Calculated properties

Lu1 Na1 O2 [Fd-3m, cubic] was studied in r²SCAN, where its hydrogenic donor binding energy equals 50.91 meV, its donor Bohr radius equals 10.3 Å and its static relative permittivity ε<sub>r</sub> screening a point charge equals 13.7.